Relaxed structures from a DFT study of W substituting for Cu at the coincidence interface of Al-terminated θ-CuAl2(001) with Ta-terminated WC-type TaN(0001)

They can include metastable forms and reference structures, such as a clean host or a free molecule. Learned potentials proposed many of the starting structures, and made any amorphous part.

A periodic cell (Al62Cu30N45Ta60W), relaxed in r2SCAN with the first 48 atoms held:
198
Lattice="6.0007 6.0007 0 -12.0015 6.0007 0 -0.9272 -0.064 23.9931" pbc="T T T"
Cu -1.676 2.666 0.045
Cu 0.016 4.354 0.049
Al -8.408 5.082 0.227
Al -3.831 6.52 0.214
Al -1 6.489 0.239
Al 1.745 6.916 0.224
Al -7.107 9.763 0.186
Al -3.812 3.678 0.258
Al -6.543 7.135 0.324
Al -4.467 9.224 0.326
Al 0.644 2.031 0.43
Al 2.367 4.183 0.426
Al 4.484 6.301 0.42
Al -0.233 8.9 1.346
N -9.531 5.256 20.32
N -7.523 7.259 20.347
N -5.535 9.249 20.348
N -1.137 2.862 20.418
N -3.934 3.651 20.368
N -6.737 4.447 20.389
N 0.883 4.844 20.41
N -1.928 5.659 20.368
N -12.331 6.046 20.366
N -4.745 6.469 20.356
N 2.879 6.842 20.411
N 0.071 7.654 20.395
N -10.321 8.055 20.365
N -2.721 8.462 20.39
N -8.333 10.058 20.376
Ta -4.314 2.047 21.843
Ta -5.137 4.861 21.806
Ta -7.973 5.676 21.791
Ta -0.339 6.023 21.839
Ta -10.721 6.429 21.774
Ta -3.154 6.846 21.805
Ta -8.712 8.436 21.81
Ta -3.969 9.682 21.793
Ta -6.727 10.421 21.815
Ta -1.525 1.22 21.89
Ta 0.488 3.234 21.888
Ta -2.366 4.076 21.852
Ta 2.478 5.23 21.939
Ta -5.948 7.657 21.87
Ta -1.124 8.832 21.93
Cu -6.841 4.748 23.86
Cu -3.059 8.53 23.858
Cu -11.805 5.641 23.961
Cu -9.945 7.494 23.956
Cu -8.198 8.42 1.924
Cu -2.816 2.002 1.967
Cu -5.294 5.3 2.037
Cu 0.605 5.506 1.992
Cu -5.731 10.87 1.958
Cu -2.625 8.089 2.107
Al -1.36 4 2.485
Al -9.683 6.329 2.538
Al -0.558 1.156 3.002
Al 1.447 3.193 2.969
Al -6.463 7.219 3.248
Al -7.705 10.373 3.213
Al -4.571 3.156 3.326
Al -7.762 4.331 3.283
Al -3.268 5.998 3.318
Al 2.468 6.175 3.363
Al -0.545 7.223 3.398
Al -4.521 9.173 3.371
Cu -8.621 8.079 4.218
Cu -2.483 2.245 4.34
Cu -5.498 11.257 4.327
Cu 0.398 5.144 4.387
Cu -5.543 5.215 4.385
Cu -2.557 8.155 4.525
Al -6.611 9.236 5.316
Al 2.457 4.13 5.39
Al -6.508 3.157 5.542
Al -3.492 4.249 5.479
Al -7.654 6.013 5.541
Al 4.439 6.193 5.53
Al -10.584 7.198 5.501
Al -0.461 3.147 5.606
Al 1.395 7.207 5.616
Al -4.654 7.318 5.584
Al -1.564 6.095 5.737
Al -3.563 10.119 5.891
Cu -8.453 8.092 6.649
Cu -2.544 2.272 6.729
Cu -5.488 5.225 6.768
Cu -5.608 11.214 6.834
Cu 0.569 5.113 6.851
Cu -2.424 8.074 7.008
Al 3.872 4.439 7.639
Cu -6.092 8.855 7.621
Al -4.922 2.878 7.79
Al 1.407 2.921 7.807
Al -2.922 4.85 7.983
Al -7.414 4.069 8.076
Al -9.661 6.236 8.088
Al -0.744 1.155 8.207
Al -6.922 6.699 8.23
Al 2.136 6.413 8.26
Al -0.746 6.636 8.395
Al -4.26 7.189 8.376
Cu -0.696 3.896 8.609
W -3.885 9.73 8.682
Cu -2.754 2.524 9.03
Cu -5.225 4.969 9.132
Cu -8.556 8.363 9.063
Cu -6.283 10.812 9.131
Al -2.727 8.434 10.727
Al 1.699 2.11 10.798
Al 3.725 4.143 10.772
Al -6.879 4.447 10.846
Al 0.821 4.895 10.76
Al -9.612 5.287 10.793
Al -1.903 5.679 10.798
Al 0.016 7.66 10.846
Al -5.489 9.196 10.784
Al -0.343 0.252 10.932
Al -1.171 2.911 10.86
Al -3.964 3.659 10.87
Al -4.743 6.483 10.932
Al 2.81 6.941 10.861
Al -7.504 7.211 10.902
Ta -1.541 1.278 13.143
Ta -4.351 2.059 13.131
Ta 0.483 3.259 13.106
Ta -2.332 4.077 13.121
Ta 2.483 5.264 13.093
Ta -7.923 5.656 13.103
Ta -0.323 6.052 13.129
Ta -10.71 6.465 13.11
Ta -3.12 6.865 13.111
Ta -5.921 7.669 13.108
Ta -8.715 8.473 13.143
Ta -1.137 8.857 13.113
Ta -6.708 10.473 13.114
Ta -5.13 4.853 13.159
Ta -3.918 9.659 13.151
N -1.133 2.875 14.594
N -3.937 3.664 14.598
N -6.741 4.462 14.593
N 0.875 4.862 14.582
N -9.536 5.272 14.583
N -1.931 5.672 14.595
N -12.331 6.075 14.583
N -4.732 6.471 14.59
N 2.86 6.866 14.595
N -7.532 7.272 14.584
N 0.058 7.664 14.597
N -10.33 8.079 14.586
N -2.732 8.464 14.592
N -5.533 9.275 14.586
N -8.332 10.079 14.583
Ta -1.53 1.264 16.037
Ta -4.331 2.058 16.038
Ta 0.471 3.264 16.031
Ta -2.329 4.06 16.034
Ta -5.13 4.859 16.032
Ta 2.471 5.263 16.032
Ta -7.929 5.662 16.02
Ta -0.328 6.059 16.035
Ta -10.731 6.467 16.02
Ta -3.128 6.859 16.029
Ta -5.929 7.663 16.022
Ta -8.729 8.466 16.024
Ta -1.129 8.858 16.033
Ta -3.929 9.662 16.022
Ta -6.731 10.467 16.021
N -1.131 2.862 17.495
N -3.931 3.657 17.489
N -6.733 4.456 17.482
N 0.871 4.86 17.495
N -9.532 5.263 17.466
N -1.929 5.659 17.488
N -12.337 6.065 17.477
N -4.732 6.462 17.479
N 2.869 6.86 17.497
N -7.531 7.263 17.471
N 0.069 7.659 17.494
N -10.335 8.068 17.477
N -2.727 8.459 17.482
N -5.534 9.262 17.471
N -8.335 10.068 17.48
Ta -4.329 2.05 18.949
Ta -2.328 4.054 18.944
Ta -5.13 4.852 18.931
Ta -7.927 5.653 18.915
Ta -0.325 6.054 18.948
Ta -10.732 6.458 18.913
Ta -3.127 6.856 18.931
Ta -5.929 7.656 18.924
Ta -8.729 8.458 18.924
Ta -3.926 9.654 18.916
Ta -6.731 10.457 18.925
Ta -1.529 1.257 18.956
Ta 0.47 3.256 18.954
Ta 2.472 5.255 18.957
Ta -1.127 8.853 18.953

A periodic cell (Al62Cu30N45Ta60W), relaxed in r2SCAN with the first 48 atoms held:
198
Lattice="6.0007 6.0007 0 -12.0015 6.0007 0 -0.9272 -0.064 23.9931" pbc="T T T"
Cu -1.676 2.666 0.045
Cu 0.016 4.354 0.049
Al -8.408 5.082 0.227
Al -3.831 6.52 0.214
Al -1 6.489 0.239
Al 1.745 6.916 0.224
Al -7.107 9.763 0.186
Al -3.812 3.678 0.258
Al -6.543 7.135 0.324
Al -4.467 9.224 0.326
Al 0.644 2.031 0.43
Al 2.367 4.183 0.426
Al 4.484 6.301 0.42
Al -0.233 8.9 1.346
N -9.531 5.256 20.32
N -7.523 7.259 20.347
N -5.535 9.249 20.348
N -1.137 2.862 20.418
N -3.934 3.651 20.368
N -6.737 4.447 20.389
N 0.883 4.844 20.41
N -1.928 5.659 20.368
N -12.331 6.046 20.366
N -4.745 6.469 20.356
N 2.879 6.842 20.411
N 0.071 7.654 20.395
N -10.321 8.055 20.365
N -2.721 8.462 20.39
N -8.333 10.058 20.376
Ta -4.314 2.047 21.843
Ta -5.137 4.861 21.806
Ta -7.973 5.676 21.791
Ta -0.339 6.023 21.839
Ta -10.721 6.429 21.774
Ta -3.154 6.846 21.805
Ta -8.712 8.436 21.81
Ta -3.969 9.682 21.793
Ta -6.727 10.421 21.815
Ta -1.525 1.22 21.89
Ta 0.488 3.234 21.888
Ta -2.366 4.076 21.852
Ta 2.478 5.23 21.939
Ta -5.948 7.657 21.87
Ta -1.124 8.832 21.93
Cu -6.841 4.748 23.86
Cu -3.059 8.53 23.858
Cu -11.805 5.641 23.961
Cu -9.945 7.494 23.956
Cu -8.237 8.482 1.939
Cu -5.797 10.919 1.931
Cu -2.857 2.058 1.962
Cu -5.386 5.377 2.049
Cu 0.589 5.544 2.004
Cu -2.614 8.151 2.097
Al -1.369 4.04 2.428
Al -9.701 6.396 2.516
Al -0.594 1.25 2.969
Al 1.444 3.288 3.023
Al -7.741 4.455 3.232
Al -4.602 3.229 3.333
Al 4.276 4.429 3.261
Al -3.331 6.123 3.295
Al -6.458 7.335 3.263
Al -4.517 9.277 3.282
Al 2.447 6.249 3.378
Al -0.536 7.303 3.425
Cu -2.47 2.366 4.322
Cu -8.598 8.184 4.261
Cu -5.515 11.363 4.254
Cu 0.368 5.215 4.398
Cu -5.591 5.315 4.406
Cu -2.558 8.295 4.497
Al -3.472 4.374 5.397
Al -10.635 7.37 5.435
Al -6.602 9.327 5.388
Al 2.475 4.32 5.517
Al 4.42 6.362 5.525
Al -6.531 3.264 5.566
Al -7.675 6.158 5.604
Al -4.645 7.422 5.565
Al 1.416 7.365 5.609
Al -1.614 6.236 5.735
Al -3.592 10.27 5.742
Al -0.454 3.322 5.843
Cu -2.548 2.441 6.738
Cu -8.607 8.256 6.668
Cu -5.617 11.438 6.675
Cu -5.417 5.295 6.772
Cu 0.508 5.391 6.863
Cu -2.503 8.301 6.974
Cu -5.347 9.058 7.438
Al 2.527 6.253 7.934
Al -7.648 10.284 7.881
Al -5.187 2.686 7.998
Al 1.536 3.327 7.999
Al -7.453 4.386 7.96
Al -3.201 4.69 7.984
Al -9.546 6.255 7.969
Al -6.764 7.1 8.112
Al -0.584 1.341 8.165
Al -1.089 6.687 8.407
Al -4.074 7.223 8.47
W -0.845 3.994 8.635
Cu -3.549 9.726 8.941
Cu -2.878 2.324 9.036
Cu -5.562 11.115 8.998
Cu -5.356 5.054 9.135
Cu -8.622 8.291 9.124
Al 0.744 4.766 10.746
Al 1.613 2.047 10.809
Al -3.964 3.644 10.822
Al -6.921 4.402 10.832
Al -9.605 5.317 10.836
Al -1.814 5.551 10.791
Al 2.78 6.796 10.847
Al -0.007 7.648 10.837
Al -2.709 8.342 10.837
Al -5.483 9.271 10.775
Al -8.331 10.045 10.806
Al -0.406 0.093 10.944
Al -1.206 2.764 10.893
Al -4.734 6.493 10.932
Al -7.455 7.178 10.859
Ta -1.553 1.229 13.14
Ta -4.341 2.043 13.117
Ta 0.478 3.221 13.134
Ta -2.334 4.045 13.142
Ta -5.131 4.838 13.142
Ta 2.458 5.219 13.092
Ta -7.931 5.644 13.102
Ta -0.317 6.032 13.129
Ta -10.727 6.437 13.128
Ta -3.109 6.823 13.122
Ta -5.924 7.651 13.108
Ta -8.731 8.436 13.144
Ta -1.12 8.839 13.126
Ta -3.917 9.633 13.134
Ta -6.728 10.427 13.127
N -1.142 2.844 14.599
N -3.944 3.647 14.599
N -6.739 4.452 14.591
N 0.868 4.841 14.59
N -9.535 5.248 14.584
N -1.924 5.649 14.601
N -12.342 6.046 14.592
N -4.733 6.451 14.588
N 2.853 6.84 14.591
N -7.532 7.251 14.585
N 0.064 7.653 14.597
N -10.335 8.048 14.598
N -2.728 8.443 14.588
N -5.532 9.252 14.589
N -8.345 10.051 14.588
Ta -1.535 1.244 16.04
Ta -4.332 2.042 16.036
Ta 0.467 3.244 16.037
Ta -2.331 4.043 16.037
Ta -5.129 4.845 16.031
Ta 2.467 5.245 16.035
Ta -7.93 5.646 16.02
Ta -0.328 6.045 16.037
Ta -10.735 6.446 16.026
Ta -3.126 6.845 16.03
Ta -5.928 7.646 16.023
Ta -8.732 8.446 16.027
Ta -1.128 8.845 16.034
Ta -3.929 9.645 16.021
Ta -6.734 10.447 16.026
N -1.134 2.849 17.497
N -3.933 3.646 17.489
N -6.732 4.446 17.481
N 0.868 4.848 17.497
N -9.533 5.249 17.467
N -1.929 5.649 17.489
N -12.34 6.052 17.48
N -4.732 6.451 17.478
N 2.866 6.847 17.497
N -7.531 7.251 17.471
N 0.069 7.649 17.494
N -10.337 8.054 17.48
N -2.727 8.449 17.482
N -5.533 9.25 17.472
N -8.338 10.054 17.482
Ta -4.33 2.045 18.949
Ta -2.329 4.047 18.945
Ta -5.13 4.847 18.931
Ta -7.927 5.647 18.916
Ta -0.325 6.048 18.949
Ta -10.732 6.451 18.915
Ta -3.127 6.85 18.931
Ta -5.929 7.65 18.924
Ta -8.73 8.451 18.925
Ta -3.926 9.648 18.917
Ta -6.731 10.45 18.927
Ta -1.531 1.25 18.957
Ta 0.469 3.249 18.956
Ta 2.471 5.249 18.959
Ta -1.127 8.848 18.953

A periodic cell (Al62Cu30N45Ta60W), relaxed in r2SCAN with the first 48 atoms held:
198
Lattice="6.0007 6.0007 0 -12.0015 6.0007 0 -0.9272 -0.064 23.9931" pbc="T T T"
Cu -1.676 2.666 0.045
Cu 0.016 4.354 0.049
Al -8.408 5.082 0.227
Al -3.831 6.52 0.214
Al -1 6.489 0.239
Al 1.745 6.916 0.224
Al -7.107 9.763 0.186
Al -3.812 3.678 0.258
Al -6.543 7.135 0.324
Al -4.467 9.224 0.326
Al 0.644 2.031 0.43
Al 2.367 4.183 0.426
Al 4.484 6.301 0.42
Al -0.233 8.9 1.346
N -9.531 5.256 20.32
N -7.523 7.259 20.347
N -5.535 9.249 20.348
N -1.137 2.862 20.418
N -3.934 3.651 20.368
N -6.737 4.447 20.389
N 0.883 4.844 20.41
N -1.928 5.659 20.368
N -12.331 6.046 20.366
N -4.745 6.469 20.356
N 2.879 6.842 20.411
N 0.071 7.654 20.395
N -10.321 8.055 20.365
N -2.721 8.462 20.39
N -8.333 10.058 20.376
Ta -4.314 2.047 21.843
Ta -5.137 4.861 21.806
Ta -7.973 5.676 21.791
Ta -0.339 6.023 21.839
Ta -10.721 6.429 21.774
Ta -3.154 6.846 21.805
Ta -8.712 8.436 21.81
Ta -3.969 9.682 21.793
Ta -6.727 10.421 21.815
Ta -1.525 1.22 21.89
Ta 0.488 3.234 21.888
Ta -2.366 4.076 21.852
Ta 2.478 5.23 21.939
Ta -5.948 7.657 21.87
Ta -1.124 8.832 21.93
Cu -6.841 4.748 23.86
Cu -3.059 8.53 23.858
Cu -11.805 5.641 23.961
Cu -9.945 7.494 23.956
Cu -5.817 10.931 1.936
Cu -2.859 2.018 1.961
Cu -5.373 5.396 2.039
Cu 0.644 5.538 2.013
Cu -8.275 8.522 1.97
Cu -2.612 8.128 2.078
Al -1.336 4.031 2.436
Al -9.676 6.407 2.523
Al -0.545 1.253 2.957
Al 1.485 3.311 3.085
Al -7.705 4.477 3.214
Al -6.492 7.345 3.249
Al -4.585 3.26 3.317
Al -3.257 6.06 3.264
Al -4.532 9.265 3.257
Al -0.528 7.314 3.397
Al -7.69 10.418 3.359
Al 2.478 6.227 3.458
Cu -2.483 2.373 4.298
Cu -8.543 8.273 4.35
Cu -5.486 11.329 4.279
Cu -5.554 5.331 4.387
Cu 0.394 5.254 4.417
Cu -2.534 8.328 4.451
Al -10.481 7.241 5.336
Al -3.46 4.38 5.447
Al -4.577 7.382 5.423
Al -0.43 3.207 5.459
Al -6.554 3.341 5.538
Al 4.525 6.352 5.452
Al -6.549 9.296 5.463
Al -7.595 6.26 5.61
Al 1.321 7.369 5.578
Al -3.549 10.343 5.643
Al -1.63 6.309 5.71
Al 2.42 4.339 5.794
Cu -2.464 2.324 6.691
Cu -5.429 5.407 6.768
Cu -5.58 11.349 6.789
Cu 0.331 5.301 6.872
Cu -8.59 8.342 6.868
Cu -2.556 8.413 6.922
Cu -5.118 8.84 7.314
Al -4.775 3.13 7.634
Al 0.955 2.219 7.768
Al -9.171 6.13 7.822
Al -2.64 4.814 7.919
Al -7.261 4.202 8.114
Al 4.4 6.351 8.221
Al 1.697 6.735 8.329
Al -6.661 7.036 8.285
Al -1.014 7.016 8.335
Al -7.072 9.778 8.384
Al -3.855 7.143 8.531
W 2.367 4.323 8.617
Cu -0.49 4.015 8.781
Cu -3.616 9.822 8.891
Cu -2.653 2.569 8.997
Cu -5.077 5.02 9.125
Cu -11.171 6.029 9.065
Al 1.681 2.176 10.613
Al -6.78 4.433 10.839
Al 0.848 4.796 10.797
Al -9.499 5.31 10.838
Al -1.881 5.621 10.782
Al 2.852 6.832 10.784
Al -7.52 7.258 10.826
Al 0.03 7.6 10.846
Al -2.708 8.422 10.834
Al -5.507 9.327 10.777
Al -8.31 9.953 10.84
Al -1.177 2.861 10.901
Al -3.907 3.62 10.865
Al -4.755 6.532 10.943
Al -0.473 0.06 10.961
Ta -1.555 1.232 13.146
Ta -4.347 2.02 13.118
Ta 0.471 3.204 13.105
Ta -2.336 4.037 13.139
Ta -5.124 4.827 13.148
Ta 2.471 5.229 13.139
Ta -7.912 5.633 13.098
Ta -0.326 6.013 13.12
Ta -10.726 6.438 13.119
Ta -3.109 6.826 13.127
Ta -5.926 7.639 13.114
Ta -8.735 8.415 13.11
Ta -1.128 8.828 13.12
Ta -3.928 9.637 13.129
Ta -6.731 10.426 13.123
N -1.145 2.842 14.598
N -3.943 3.635 14.598
N -6.737 4.44 14.59
N 0.866 4.832 14.587
N -9.536 5.248 14.577
N -1.93 5.643 14.6
N -12.34 6.043 14.586
N -4.733 6.446 14.59
N 2.851 6.84 14.607
N -7.531 7.241 14.579
N 0.059 7.636 14.592
N -10.338 8.043 14.588
N -2.731 8.442 14.589
N -5.535 9.249 14.588
N -8.346 10.038 14.587
Ta -1.536 1.239 16.042
Ta -4.335 2.037 16.038
Ta 0.465 3.239 16.032
Ta -2.333 4.038 16.038
Ta -5.131 4.839 16.031
Ta 2.465 5.237 16.038
Ta -7.93 5.641 16.018
Ta -0.331 6.038 16.036
Ta -10.735 6.442 16.019
Ta -3.129 6.841 16.03
Ta -5.929 7.642 16.021
Ta -8.732 8.441 16.022
Ta -1.13 8.839 16.033
Ta -3.929 9.642 16.019
Ta -6.735 10.443 16.025
N -1.134 2.845 17.496
N -3.934 3.642 17.49
N -6.734 4.442 17.481
N 0.867 4.843 17.497
N -9.533 5.247 17.465
N -1.931 5.646 17.489
N -12.34 6.049 17.478
N -4.734 6.448 17.479
N 2.865 6.844 17.499
N -7.533 7.248 17.469
N 0.066 7.644 17.494
N -10.337 8.052 17.476
N -2.728 8.447 17.482
N -5.534 9.248 17.471
N -8.338 10.049 17.481
Ta -4.33 2.042 18.95
Ta -2.329 4.045 18.945
Ta -5.13 4.845 18.932
Ta -7.928 5.645 18.915
Ta -0.326 6.046 18.948
Ta -10.732 6.45 18.913
Ta -3.127 6.848 18.931
Ta -5.929 7.648 18.923
Ta -8.73 8.449 18.924
Ta -3.927 9.647 18.916
Ta -6.732 10.448 18.925
Ta -1.531 1.248 18.957
Ta 0.469 3.247 18.955
Ta 2.47 5.246 18.959
Ta -1.128 8.846 18.953

A periodic cell (Al62Cu31N45Ta60), relaxed in r2SCAN with the first 48 atoms held:
198
Lattice="6.0007 6.0007 0 -12.0015 6.0007 0 -0.9272 -0.064 23.9931" pbc="T T T"
Cu -1.676 2.666 0.045
Cu 0.016 4.354 0.049
Al -8.408 5.082 0.227
Al -3.831 6.52 0.214
Al -1 6.489 0.239
Al 1.745 6.916 0.224
Al -7.107 9.763 0.186
Al -3.812 3.678 0.258
Al -6.543 7.135 0.324
Al -4.467 9.224 0.326
Al 0.644 2.031 0.43
Al 2.367 4.183 0.426
Al 4.484 6.301 0.42
Al -0.233 8.9 1.346
N -9.531 5.256 20.32
N -7.523 7.259 20.347
N -5.535 9.249 20.348
N -1.137 2.862 20.418
N -3.934 3.651 20.368
N -6.737 4.447 20.389
N 0.883 4.844 20.41
N -1.928 5.659 20.368
N -12.331 6.046 20.366
N -4.745 6.469 20.356
N 2.879 6.842 20.411
N 0.071 7.654 20.395
N -10.321 8.055 20.365
N -2.721 8.462 20.39
N -8.333 10.058 20.376
Ta -4.314 2.047 21.843
Ta -5.137 4.861 21.806
Ta -7.973 5.676 21.791
Ta -0.339 6.023 21.839
Ta -10.721 6.429 21.774
Ta -3.154 6.846 21.805
Ta -8.712 8.436 21.81
Ta -3.969 9.682 21.793
Ta -6.727 10.421 21.815
Ta -1.525 1.22 21.89
Ta 0.488 3.234 21.888
Ta -2.366 4.076 21.852
Ta 2.478 5.23 21.939
Ta -5.948 7.657 21.87
Ta -1.124 8.832 21.93
Cu -6.841 4.748 23.86
Cu -3.059 8.53 23.858
Cu -11.805 5.641 23.961
Cu -9.945 7.494 23.956
Cu -5.797 10.865 1.916
Cu -2.836 1.977 1.979
Cu 0.662 5.479 2.039
Cu -8.202 8.455 1.954
Cu -5.299 5.297 2.062
Cu -2.544 7.993 2.079
Al -1.272 3.935 2.431
Al -9.66 6.34 2.485
Al -0.528 1.18 2.979
Al 1.534 3.239 3.067
Al -7.679 4.403 3.212
Al -4.484 9.175 3.219
Al -3.24 5.989 3.346
Al -6.407 7.267 3.253
Al -7.697 10.37 3.322
Al -4.536 3.187 3.374
Al -0.474 7.232 3.441
Al 2.461 6.202 3.488
Cu -5.489 11.236 4.231
Cu -2.389 2.339 4.32
Cu -8.477 8.174 4.308
Cu -5.504 5.254 4.432
Cu 0.392 5.109 4.471
Cu -2.509 8.246 4.461
Al -10.472 7.194 5.183
Al 4.408 6.18 5.465
Al -6.537 9.23 5.468
Al -6.469 3.215 5.576
Al -3.431 4.306 5.579
Al -7.556 6.136 5.583
Al -4.55 7.339 5.566
Al -3.551 10.249 5.575
Al -0.408 3.075 5.729
Al 2.425 4.163 5.744
Al 1.303 7.164 5.719
Al -1.584 6.234 5.764
Cu -5.582 11.371 6.649
Cu -2.577 2.165 6.688
Cu -5.43 5.298 6.805
Cu -8.524 8.142 6.8
Cu -2.507 8.345 6.912
Cu 0.355 5.133 7.036
Cu -5.113 8.963 7.439
Al 1.226 1.814 7.695
Al -4.666 3.029 7.794
Al -9.104 5.837 7.794
Al -2.221 4.672 7.996
Al -7.134 4.024 8.146
Al -1.103 0.747 8.226
Al -7.314 9.94 8.151
Al 2.123 6.359 8.267
Al -6.637 7.061 8.253
Al -0.765 7.08 8.294
Al -3.771 6.997 8.452
Cu 2.244 3.874 8.574
Cu -0.259 3.344 8.733
Cu -2.643 2.431 9.035
Cu -3.401 9.622 8.979
Cu -5.231 11.305 8.974
Cu -5.111 5.026 9.159
Al 1.625 2.123 10.718
Al 0.877 4.857 10.73
Al -5.539 9.315 10.705
Al -3.902 3.629 10.842
Al 3.614 4.015 10.786
Al -6.833 4.439 10.841
Al -9.54 5.305 10.833
Al -1.92 5.691 10.796
Al -7.542 7.259 10.788
Al -0.415 0.07 10.915
Al -1.197 2.899 10.923
Al -4.746 6.568 10.922
Al 2.823 6.91 10.88
Al 0.063 7.633 10.852
Al -2.67 8.382 10.896
Ta -1.54 1.252 13.142
Ta -4.345 2.053 13.131
Ta 0.471 3.247 13.113
Ta -2.336 4.068 13.13
Ta -5.13 4.851 13.136
Ta 2.467 5.246 13.099
Ta -7.925 5.652 13.093
Ta -0.326 6.036 13.124
Ta -10.737 6.453 13.108
Ta -3.121 6.846 13.14
Ta -5.936 7.661 13.095
Ta -8.742 8.445 13.092
Ta -1.123 8.845 13.131
Ta -3.935 9.651 13.125
Ta -6.738 10.436 13.103
N -1.143 2.862 14.595
N -3.943 3.659 14.598
N -6.74 4.459 14.586
N 0.866 4.854 14.586
N -9.541 5.26 14.571
N -1.931 5.662 14.602
N -12.342 6.053 14.579
N -4.741 6.462 14.587
N 2.854 6.858 14.594
N -7.539 7.26 14.568
N 0.059 7.651 14.598
N -10.341 8.063 14.578
N -2.736 8.46 14.59
N -5.541 9.263 14.578
N -8.348 10.054 14.572
Ta -1.536 1.253 16.036
Ta -4.334 2.05 16.038
Ta 0.466 3.253 16.03
Ta -2.333 4.052 16.038
Ta -5.133 4.853 16.028
Ta 2.466 5.252 16.03
Ta -7.934 5.654 16.012
Ta -0.33 6.052 16.037
Ta -10.737 6.455 16.013
Ta -3.132 6.854 16.032
Ta -5.934 7.655 16.015
Ta -8.736 8.454 16.014
Ta -1.132 8.852 16.034
Ta -3.934 9.655 16.015
Ta -6.738 10.455 16.016
N -1.135 2.854 17.495
N -3.934 3.652 17.489
N -6.735 4.452 17.479
N 0.868 4.853 17.495
N -9.536 5.256 17.461
N -1.932 5.655 17.49
N -12.341 6.057 17.474
N -4.737 6.457 17.477
N 2.866 6.853 17.496
N -7.535 7.257 17.465
N 0.066 7.654 17.494
N -10.338 8.06 17.473
N -2.731 8.456 17.481
N -5.537 9.256 17.467
N -8.34 10.058 17.476
Ta -4.33 2.047 18.949
Ta -2.329 4.05 18.944
Ta -5.132 4.85 18.931
Ta -7.929 5.651 18.912
Ta -0.326 6.051 18.948
Ta -10.733 6.455 18.91
Ta -3.128 6.854 18.931
Ta -5.931 7.653 18.921
Ta -8.731 8.454 18.92
Ta -3.928 9.652 18.913
Ta -6.733 10.453 18.922
Ta -1.531 1.252 18.955
Ta 0.469 3.252 18.953
Ta 2.47 5.251 18.956
Ta -1.129 8.851 18.953
